First-principles data

Calculations on Rh(acac)(cod) adsorbed on Rh(111) precovered with 4.5 C2H5 per nm² (1.57 nm² cell, acac: acetylacetonate, cod: 1,5-cyclooctadiene) with r2SCAN+rVV10//rev-vdW-DF2 (remark: the same calculation in rev-vdW-DF2 missed its lab check on clean surfaces; the slab's lower magnetic state isn't used) yield an adsorption energy (negative if bound) of -1.02 eV.

With r2SCAN+rVV10//rev-vdW-DF2, we obtain for atomic Br adsorbed on Al/Sc-terminated Al3Sc(111) precovered with 8.6 Br per nm² (1.16 nm² cell) (remark: the same calculation in rev-vdW-DF2 missed its lab check on clean surfaces) an adsorption energy (negative if bound) of -2.32 eV and a change in adsorption energy from the clean surface (positive if weaker) of 1.30 eV.

With r2SCAN+rVV10//rev-vdW-DF2, we obtain for Si-terminated MnP-type RhSi(011) (axes b < a < c) precovered with 8.8 Cl per nm² with adsorbed atomic I (periodic surface cell of 1.58 square nanometres) (remark: the same calculation in rev-vdW-DF2 missed its lab check on clean surfaces) an adsorption energy (negative if bound) of -2.13 eV and a change in adsorption energy from the clean surface (positive if weaker) of 0.46 eV.

With RPBE//rev-vdW-DF2, we obtain for Ru(CH3)Cp(CO)2 adsorbed on Ru(0001) precovered with 10.1 O per nm² (periodic surface cell of 1.59 square nanometres) (remark: the same calculation in rev-vdW-DF2 missed its lab check on clean surfaces) an adsorption energy (negative if bound) of 1.46 eV.

Calculations on the Al(CH3)3 adsorbate on the CoAl(110) slab with mixed Al–Co termination and a pre-existing adlayer of 6.6 CO units per nm² (periodic surface cell of 0.91 square nanometres) with rev-vdW-DF2 (remark: this method missed its lab check on clean surfaces; an adsorbed state may be short-lived) yield an adsorption energy (negative if bound) of -0.64 eV.

With optB88-vdW//rev-vdW-DF2, we obtain for (CH3)2NNH2 adsorbed on the (110) face of molybdenum with an existing adlayer of 2.3 acac/nm² (1.75 nm² cell, acac: acetylacetonate) (remark: the same calculation in rev-vdW-DF2 missed its lab check on clean surfaces; the layer has a lower arrangement that the search missed) an adsorption energy (negative if bound) of -1.19 eV.

Calculations on SiHI3 adsorbed on Si-terminated HfSi(210) (axes b < c < a) with RPBE//rev-vdW-DF2 (remark: the same calculation in rev-vdW-DF2 missed its lab check; an adsorbate has partly split; some starts fell apart, so it may be short-lived) yield an adsorption energy (negative if bound) of -0.95 eV and a formation energy (against HI(g), SiH4(g) and H2(g)) of -2.76 eV.

With optB88-vdW//rev-vdW-DF2, we obtain for the HCl adsorbate on the silicon-terminated (10-12) face of TaSi2 already covered by 5.9 additional silicon atoms per square nanometer (periodic surface cell of 1.53 square nanometres) (remark: the same calculation in rev-vdW-DF2 missed its lab check on clean surfaces; the search may have missed a lower arrangement of the layer) an adsorption energy (negative if bound) of -0.32 eV and a change in adsorption energy from the clean surface (positive if weaker) of -0.04 eV.